compound, space group, system, measured, method, remark, result
orthorhombic CdGeN2 (010), Pna21, 6.9 Å thin film, -, r²SCAN, -, E_vac − E_VBM 5.8 eV
monoclinic AgCu4 (001), C2/m, 4.1 Å thin film, -, HSE06, -, calculated E_gap 0.0 eV
orthorhombic Mn3Ga2Al (100), Cmmm, 5.7 Å thin film, -, HSE06, doubtful: it includes the strain energy of another functional's geometry, surface energy 0.9 J/m2
orthorhombic Si3CGe2, C2221, "neutral point defect v_Ge (site 2 of 2), 24 atoms per supercell", -, DD-RSH-CAM, -, calculated HOMO-LUMO gap 0.164 eV
scheelite-type BaMoO4, I41/a, "point defect Mn_Mo, 1-in-4 replacement", -, HSE06, -, calculated HOMO-LUMO gap 2.133 eV; net spin magnetic moment per cell 1 μ_B; largest local spin magnetic moment μ_spin 0.856 μ_B
orthorhombic Co3Ni3In2, Amm2, "neutral point defect In_Ni (site 1 of 2), 32 atoms per supercell", -, r²SCAN, -, electronic density of states near the Fermi level (within about 0.4 eV) 0.811 states/eV per atom; near-EF spin polarization -51.44 %; largest local spin magnetic moment μ_spin 1.944 μ_B
orthorhombic Sr2IrAuIn4 (010), Amm2, 11.2 Å thin film, -, LDA, doubtful: it includes the strain energy of another functional's geometry, surface energy 1.2 J/m2
orthorhombic Sr3SeTe2, Immm, -, -, HSE06, -, cell volume per atom 35 Å3/atom
tetragonal Y5Cu4Ga, P4/mmm, -, -, PET-MAD-S 1.6 (machine-learned potential), -, isotropic shear modulus μ (Hill approximation) 31.74 GPa; Young's modulus (Voigt–Reuss–Hill average) 82.42 GPa; elastic stiffness c11 109.2 GPa; elastic stiffness c12 46.35 GPa; elastic stiffness c13 47.92 GPa; elastic stiffness c33 109.7 GPa
Ca4Mg, I4/m, "(101) surface, 11.1 Å film", -, MVS, -, electronic density of states near the Fermi level (within about 0.2 eV) 1.014 states/eV per atom
YScAsTe, R3m, -, -, r²SCAN, -, ΔEf -1.6 eV per atom
trigonal SrBeAsH (11-20), P3m1, 7.9 Å thin film, -, PBEsol+D3(BJ), -, E_vac − E_VBM 4.2 eV
Ca2LaY, P4mm, -, -, GGA-PBEsol, -, Debye temperature from elastic constants 197.0 K
tetragonal UOTe, P4/nmm, "neutral point defect v_Te, 24 atoms per supercell", -, r²SCAN, "doubtful: the cells may be in different spin or electronic states, so their differences needn't come from the stated change", electronic density of states near the Fermi level (within about 0.4 eV) 0.590 states/eV per atom
cubic TaC, -, "point defect Pd_Ta, 1-in-16 replacement", -, optB86b-vdW, -, electronic density of states near the Fermi level (within about 0.4 eV) 0.382 states/eV per atom
trigonal Sn3Ge2Si7, P3m1, "point defect Pb_Sn (site 3 of 3), 1-in-9 replacement", -, HISS, -, calculated width of the largest electronic gap close to EF 0.888 eV; calculated HOMO-LUMO gap 0.888 eV
triclinic RaI4 (100), P-1, 17.4 Å thin film, -, GGA-PBEsol, -, electron affinity χ 4.0 eV
monoclinic Ga3B5N4As4, Cm, "neutral point defect As_Ga (next to 1 N), pure-element reservoirs, 32-atom supercell", -, GGA-PBEsol, doubtful: this method may have relaxed the cell to another structure than the given one, energy of formation 1.1 eV
chalcopyrite ZnGeAs2, I-42d, "point defect Ti_Ge, 1-in-10 replacement", "undoped ZnGeAs2 (chalcopyrite, I-42d): band gap = 1.15 eV (at Γ)", DD-r2SCANH, -, calculated width of the largest electronic gap close to EF 1.148 eV; calculated HOMO-LUMO gap 1.148 eV
monoclinic W4Mo2C3, Cm, "neutral point defect v_C (site 1 of 2), 27 atoms per supercell", -, r²SCAN, -, electronic density of states near the Fermi level (within about 0.4 eV) 0.499 states/eV per atom
SrAgVTe3, P21/m, -, -, PBEsol+DMFT, -, largest long-lived d-shell local moment in the paramagnetic state 2.532 μ_B; largest instantaneous d-shell magnetic moment 2.835 μ_B
tetragonal Ni9ZnSb2, P4/mmm, "point defect Sn_Zn, 1-in-4 replacement", -, r²SCAN, -, substitution energy 0.1 eV
ZnN6, C2, "Au substituting for Zn, 12.5% Au", -, HISS, doubtful: the cell isn't fully relaxed, calculated width of the largest electronic gap close to EF 2.378 eV; calculated HOMO-LUMO gap 2.217 eV; net spin magnetic moment per cell 1 μ_B; largest local spin magnetic moment μ_spin 0.495 μ_B
tetragonal LiCdPSe4 (100), I-4, 12.4 Å thin film, -, r2SCAN+D3(BJ), -, surface energy 0.4 J/m2
rhombohedral HfNb2WC3, R3m, -, -, r2SCAN+SOC, -, electronic density of states near the Fermi level (within about 0.4 eV) 0.338 states/eV per atom
Hf2Ta3Nb3C8, C2/m, -, -, GGA-PBEsol, -, bulk modulus B 312 GPa
tetragonal Ni2AuGa, P4/mmm, -, -, optB88-vdW, -, electronic density of states near the Fermi level (within about 0.4 eV) 0.664 states/eV per atom
AgNiO2, -, "(100)-oriented slab, thickness: approx. 10 Å, indexing: ordered cell, substitution: S for outermost O", -, HISS, -, largest local spin magnetic moment μ_spin 1.026 μ_B
trigonal LaPdCd, P31m, -, -, r²SCAN, -, electronic density of states near the Fermi level (within about 0.4 eV) 0.685 states/eV per atom
cubic LaScAgGa (110), F-43m, 5.1 Å thin film, -, PET-MAD-S 1.6 (machine-learned potential), -, surface energy 0.9 J/m2
LiCrP2O7, P21, "neutral O vacancy (site 1 of 7), 44-atom cell, from the pure elements", -, r2SCAN+rVV10, doubtful: it includes the strain energy of another functional's geometry, energy of formation 4.7 eV
hexagonal Sc2ZnAl3, P63/mmc, "point defect Sn_Zn, 1-in-6 replacement", -, GGA-PBEsol, -, substitution energy 0.2 eV